We ran PBE on TiTaSi4 [F222] and found that its density is 6.544 g/cm³, its mean distance to the nearest neighbour is 2.547 Å, its lattice constant a is 4.817 Å, its lattice constant b is 8.339 Å, its lattice constant c is 8.620 Å and its mean distance from the Ta site to its 10 nearest neighbours is 2.706 Å.

When AuLi7O4 [R-3m] is calculated with PBE, the density is 3.332 g/cm³, the mean distance to the nearest neighbour is 1.830 Å, the lattice constant a is 6.052 Å, the lattice constant c is 14.59 Å and the mean distance from the Au site to its 2 nearest neighbours is 2.039 Å.

We ran PBEsol on fluorite ZrO2 and found that its density is 6.290 g/cm³. Measurements on it find a density of 6.09 g/cm³ (cubic, approximate).

When Ta3Si5Ge8 [Pmm2] is calculated with PBE, the density is 5.813 g/cm³, the mean distance to the nearest neighbour is 2.453 Å, the lattice constant a is 3.894 Å, the lattice constant b is 7.736 Å, the lattice constant c is 11.99 Å and the mean distance from the Ta site to its 4 nearest neighbours is 2.602 Å.

When Mn2Au3Ni3 [P-4m2] is calculated with PBE, the density is 12.76 g/cm³, the mean distance to the nearest neighbour is 2.672 Å, the lattice constant a is 3.831 Å, the lattice constant c is 7.776 Å and the mean distance from the Au site to its 12 nearest neighbours is 2.738 Å.

We ran r2SCAN on PbFe2HfO6 [R32] and found that its density is 8.448 g/cm³, its mean distance to the nearest neighbour is 2.016 Å, its lattice constant a is 5.511 Å, its lattice constant c is 13.30 Å and its mean distance from the Pb site to its 3 nearest neighbours is 2.383 Å.

We ran r2SCAN on L12 LaPb3 [Pm-3m] (-1% biaxial strain in the (001) plane) and found that its density is 10.47 g/cm³, its mean distance to the nearest neighbour is 3.464 Å, its shortest distance from La to its first shell of neighbours is 3.464 Å, its longest distance from La to its first shell of neighbours is 3.509 Å and its strain normal to the (001) plane is 1.528 %.

When HfTaO4 [Cmmm] is calculated with PBE, the density is 9.451 g/cm³, the mean distance to the nearest neighbour is 2.062 Å, the lattice constant a is 6.837 Å, the lattice constant b is 6.972 Å, the lattice constant c is 3.122 Å and the shortest distance from Ta to another atom is 2.037 Å.

When WTiSe2Te2 [P3m1] is calculated with PBE+D3(BJ), the density is 7.872 g/cm³, the mean distance to the nearest neighbour is 2.609 Å, the lattice constant a is 3.453 Å, the lattice constant c is 13.18 Å and the mean distance from the Ti site to its 6 nearest neighbours is 2.648 Å.

When 1T-NiTe2 [P-3m1] is calculated with PBE+D3(BJ), the density is 7.980 g/cm³, the mean distance to the nearest neighbour is 2.575 Å, the lattice constant a is 3.836 Å, the lattice constant c is 5.125 Å and the mean distance from the Ni site to its 6 nearest neighbours is 2.575 Å. Experimentally, NiTe2 (P-3m1) has a density of 7.58 g/cm³ (melonite, 298 K, X-ray cell volume) and a = 3.869, c = 5.308 Å (melonite, cadmium iodide type).

We ran rev-vdW-DF2 on Sc2Ge2S5 [P-3m1] and found that its density is 3.533 g/cm³, its mean distance to the nearest neighbour is 2.597 Å, its lattice constant a is 3.760 Å, its lattice constant c is 15.18 Å and its mean distance from the S site to its first shell of neighbours is 2.654 Å.

We ran PBEsol on Y2ScGaN4 [P4mm] and found that its density is 5.745 g/cm³, its mean distance to the nearest neighbour is 2.160 Å, its lattice constant a is 3.328 Å, its lattice constant c is 9.097 Å and its mean distance from the Ga site to its 6 nearest neighbours is 2.281 Å.

We ran PBEsol on ordered Si0.75Ge0.25O2 [C2/m] and found that its density is 4.815 g/cm³, its mean distance to the nearest neighbour is 1.775 Å, its lattice constant a is 8.472 Å, its lattice constant b is 5.460 Å, its lattice constant c is 4.248 Å and its β of the conventional cell is 90.45 °.

We ran PBE on Ta2InC [P63/mmc] and found that its density is 12.85 g/cm³, its mean distance to the nearest neighbour is 2.402 Å, its lattice constant a is 3.172 Å, its lattice constant c is 14.50 Å and its mean distance from the Ta site to its 3 nearest neighbours is 2.189 Å.

We ran PBEsol on ZnGeN2 [P3m1] and found that its density is 5.992 g/cm³, its mean distance to the nearest neighbour is 1.874 Å, its lattice constant a is 3.170 Å, its lattice constant c is 5.287 Å and its shortest distance from Zn to another atom is 1.961 Å.

When ordered ZrS1.5Te0.5 [P3m1] is calculated with PBE+D3(BJ), the density is 4.821 g/cm³, the mean distance to the nearest neighbour is 2.626 Å, the lattice constant a is 3.594 Å, the lattice constant c is 12.51 Å and the mean distance from the Zr site to its 6 nearest neighbours is 2.661 Å.

We ran rev-vdW-DF2 on Sb2ScAlO6 [Pmm2] and found that its density is 5.350 g/cm³, its mean distance to the nearest neighbour is 1.949 Å, its lattice constant a is 3.714 Å, its lattice constant b is 7.315 Å, its lattice constant c is 4.701 Å and its mean distance from the Sc site to its 5 nearest neighbours is 2.028 Å.

We ran PBE on Au4In2Pd3Sb3 [P3m1] and found that its density is 9.936 g/cm³, its mean distance to the nearest neighbour is 2.743 Å, its lattice constant a is 4.252 Å, its lattice constant c is 18.17 Å and its mean distance from the In site to its first shell of neighbours is 2.957 Å.

When ordered Si0.875Ge0.125 [P-43m] (under biaxial strain of -1.2% in the (001) plane) is calculated with r2SCAN, the density is 2.782 g/cm³, the mean distance to the nearest neighbour is 2.350 Å, the shortest distance from Ge to its first shell of neighbours is 2.378 Å, the longest distance from Ge to its first shell of neighbours is 2.378 Å and the strain normal to the (001) plane is 0.870 %.

We ran PBEsol on Sb2AlP2As [I-4m2] and found that its density is 4.388 g/cm³, its mean distance to the nearest neighbour is 2.522 Å, its lattice constant a is 3.868 Å, its lattice constant c is 20.61 Å and its mean distance from the Sb site to its 4 nearest neighbours is 2.714 Å.

When Sr2AlSbO6 [Fm-3m] is calculated with PBE, the density is 5.746 g/cm³, the mean distance to the nearest neighbour is 2.109 Å, the lattice constant a is 7.859 Å and the mean distance from the Sb site to its 6 nearest neighbours is 1.996 Å.

We ran LDA on Pb3SiS8 [R-3m] and found that its density is 5.395 g/cm³, its mean distance to the nearest neighbour is 2.459 Å, its lattice constant a is 7.587 Å, its lattice constant c is 16.79 Å and its mean distance from the Pb site to its 6 nearest neighbours is 2.667 Å.

When FeSb2 [Fmmm] is calculated with PBE (remark: not the ground state), the density is 8.148 g/cm³, the mean distance to the nearest neighbour is 2.820 Å, the lattice constant a is 5.540 Å, the lattice constant b is 9.359 Å, the lattice constant c is 9.414 Å and the mean distance from the Sb site to its 15 nearest neighbours is 3.265 Å. When FeSb2 (seinajokite, marcasite type, Pnnm) is measured, the density is 8.27 g/cm³.

We ran PBEsol on Hf3Si3N8 [P-6] and found that its density is 6.491 g/cm³, its mean distance to the nearest neighbour is 1.826 Å, its lattice constant a is 8.297 Å, its lattice constant c is 3.140 Å and its mean distance from the Hf site to its 4 nearest neighbours is 2.013 Å.